According to PBEsol, orthorhombic HgCd2Mg2Se5 (#44) (remark: without LO-TO splitting) has an ω_max(Γ) of 285 cm-1.
According to PBEsol, tetragonal Pd5AgV2 (#139) (remark: not the ground state; without LO-TO splitting) has an ω_max(Γ) of 249 cm-1.
According to PBEsol, BaAgSi6 (P4/mmm) (remark: without LO-TO splitting) has an ω_max(Γ) of 408 cm-1.
At the PBEsol level, rhombohedral Cu3K3P2 (#166) (remark: without LO-TO splitting) shows an ω_max(Γ) of 376 cm-1.
At the PET-MAD-S 1.6+D3(BJ) (machine-learned potential) level, rhombohedral AlGaPAs (#160) (remark: without LO-TO splitting) shows an ω_max(Γ) of 428 cm-1.
According to PBEsol, trigonal AuGeSb (#156) (on the lattice of AuGeAs) (remark: without LO-TO splitting) has an ω_max(Γ) of 198 cm-1.
At the SevenNet-l3i5 (machine-learned potential) level, orthorhombic Pb2GeSSe2 (#44) (remark: without LO-TO splitting) shows an ω_max(Γ) of 179 cm-1.
At the HISS+SOC level, cubic IrGe2 (#225) (remark: without LO-TO splitting) shows an ω_max(Γ) of 187 cm-1.
According to PET-OMAD-S (machine-learned potential), rhombohedral Bi4Ga4CdSe (#160) (remark: without LO-TO splitting) has an ω_max(Γ) of 221 cm-1.
At the HSE06 level, trigonal Co2ZrP2 (#164) (+3% uniaxial strain along [11-20]) (remark: without LO-TO splitting) shows an ω_max(Γ) of 426 cm-1.
At the r2SCAN level, RuCuP (F-43m) (remark: without LO-TO splitting) shows an ω_max(Γ) of 361 cm-1.
According to PET-MAD-S 1.6 (machine-learned potential), tetragonal CuAgTi2 (#99) (on the lattice of Hf2AgCu) (remark: without LO-TO splitting) has an ω_max(Γ) of 251 cm-1.
At the HSE06 level, orthorhombic Au2POF5 (#44) (on the lattice of Ag2POF5) (remark: without LO-TO splitting) shows an ω_max(Γ) of 849 cm-1.
At the HSE06+D3(BJ) level, triclinic NbSe2Br2 (#2) (remark: without LO-TO splitting) shows an ω_max(Γ) of 361 cm-1.
According to HSE06, hexagonal Lu2CS (#194) (remark: without LO-TO splitting) has an ω_max(Γ) of 579 cm-1.
According to HSE06, AlB2-type NbB2 (#191) (+1.2% shear strain between [11-20] and [0001]) (remark: without LO-TO splitting) has an ω_max(Γ) of 817 cm-1.
According to HSE06, rhombohedral TiNa2TeO6 (#146) (-2.4% biaxial strain in the (0001) plane) (remark: without LO-TO splitting) has an ω_max(Γ) of 749 cm-1.
According to PET-OMat-S (machine-learned potential), orthorhombic SnBa2O4 (#55) (remark: without LO-TO splitting) has an ω_max(Γ) of 549 cm-1.
At the r2SCAN level, tetragonal AlMn3Cr2 (#123) (at 5 GPa) (remark: without LO-TO splitting) shows an ω_max(Γ) of 405 cm-1.
At the HSE06 level, orthorhombic Pd2MgCa2 (#71) (remark: without LO-TO splitting) shows an ω_max(Γ) of 272 cm-1.
At the r2SCAN level, orthorhombic NbTaZr2Ge2 (#71) (+3% biaxial strain in the (001) plane) (remark: without LO-TO splitting) shows an ω_max(Γ) of 245 cm-1.
At the PBEsol level, trigonal Mg2BaO3 (#164) (remark: without LO-TO splitting) shows an ω_max(Γ) of 553 cm-1.
According to PBEsol, C15 NbCr2 (Fd-3m) (-2.4% uniaxial strain along [110]) (remark: without LO-TO splitting) has an ω_max(Γ) of 420 cm-1.
At the PET-OMAD-S (machine-learned potential) level, trigonal Al3N2Sb (#156) (remark: without LO-TO splitting) shows an ω_max(Γ) of 703 cm-1.
According to HSE06, rhombohedral MgCaTe2 (#166) (remark: without LO-TO splitting) has an ω_max(Γ) of 249 cm-1.
According to LDA, cubic HgF2 (#225) (remark: without LO-TO splitting) has an ω_max(Γ) of 252 cm-1.
At the r2SCAN level, tetragonal PdRb2F5 (#123) (-1.2% biaxial strain in the (100) plane) (remark: without LO-TO splitting) shows an ω_max(Γ) of 559 cm-1.
At the HSE06+D3 level, orthorhombic GaInS3 (#36) (+1.5% biaxial strain in the (010) plane) (remark: without LO-TO splitting) shows an ω_max(Γ) of 384 cm-1.
According to MACE-MPA-0 (machine-learned potential), tetragonal YCaSe2 (#123) (remark: without LO-TO splitting) has an ω_max(Γ) of 200 cm-1.
At the MACE-MPA-0 (machine-learned potential) level, monoclinic Cu2Pt2AsPS4 (#8) (at 8 GPa) (remark: without LO-TO splitting) shows an ω_max(Γ) of 432 cm-1.
At the sX-LDA level, zinc-blende BeS (+2% biaxial strain in the (110) plane, other dimensions held) (remark: without LO-TO splitting) shows an ω_max(Γ) of 571 cm-1.
According to BLYP, LaAuO2 (R-3m) (+1.5% biaxial strain in the (0001) plane) (remark: without LO-TO splitting) has an ω_max(Γ) of 568 cm-1.